Calculated properties

| Crystal | Case | Theory | Remark | Result |
|---|---|---|---|---|
| imidazole adsorbed on amorphous SiO2 with 2.1 OSiMe3 and 2.1 OH per nm² | undissociated, 0.69 molecules/nm² | r²SCAN+rVV10 | distant slab atoms move, so it may depend on the cell's size; one small patch, and a learned potential made the glass; the surface is metastable, as it has a lower form | net Bader charge on the adsorbate 0.08 e; vacuum level shift on adsorption -0.38 eV |
| amorphous form of InGaZnO4 | In atom (bonded to 6 O; 3.16 Å from the defect) at an O vacancy holding two H (charge +2; as one H on metal and a hydroxyl; the missing O was bonded to 3 In and 1 Zn; nearest metals In at 2.0 Å, In at 2.3 Å, In at 2.4 Å, Zn at 2.4 Å and Zn at 3.0 Å) | DFT (r2SCAN) | not checked against measurements; a learned potential made the glass; without the cell's charged background, about 0.2 eV higher per unit of positive charge; with the core hole its sign may differ | initial-state In 1s binding-energy shift (relative to its element's mean in the defect-free film) 0.22 eV; initial-state In 1s binding-energy shift (relative to the same atom without the defect) 0.12 eV |